According to rev-vdW-DF2, ScBiOS₂ (space group Ima2, orthorhombic) (remark: doubtful: it includes the strain energy of another functional's geometry) has a ΔHf of -1.66 eV/atom. At the PET-OMat-S (machine-learned potential) level, NiPtAg₂O₄ (space group P2/m, monoclinic) (uniaxial [010] strain of +3%) (remark: without LO-TO splitting) shows a highest Γ-point phonon frequency of 612 1/cm.